DFT results

GGA-PBEsol gives tetragonal niobium trialuminide (I4/mmm, no. 139) (TiAl3-type (D022) structure, pulled in tension along [100] under a constant hydrostatic tension of 2 GPa, other stresses allowed to relax, stress and strain zeroed at the hydrostatic state) a true tensile stress (at 13.8% tensile strain) of 20.8 GPa and a true tensile stress (at 14.5% tensile strain) of 20.9 GPa.
RPBE predicts that ordered Te-for-As substitution (1 per 8 As sites) in gallium monoarsenide (F-43m, no. 216) (charge-neutral Ga8As7Te cell with F-43m symmetry, under [111] uniaxial tensile stress, remaining stresses zero) has a true tensile stress (at 1% tensile strain) of 0.48 GPa, a true tensile stress (at 2.5% tensile strain) of 1.64 GPa, a true tensile stress (at 5% tensile strain) of 3.50 GPa, a true tensile stress (at 7.5% tensile strain) of 5.17 GPa, a true tensile stress (at 10% tensile strain) of 6.52 GPa and a true tensile stress (at 12.5% tensile strain) of 7.41 GPa.
GGA-PBEsol gives tetragonal titanium monoaluminide (P4/mmm, no. 123) (L10 phase, relaxed tension in the [110] direction) (remark: past the first instability in r2SCAN) a true tensile stress (at 7.5% tensile strain) of 8.13 GPa, a true tensile stress (at 10% tensile strain) of 9.52 GPa, a true tensile stress (at 12.5% tensile strain) of 10.4 GPa, a true tensile stress (at 13.8% tensile strain) of 10.5 GPa, a true tensile stress (at 15% tensile strain) of 10.4 GPa and a true tensile stress (at 15.6% tensile strain) of 10.3 GPa.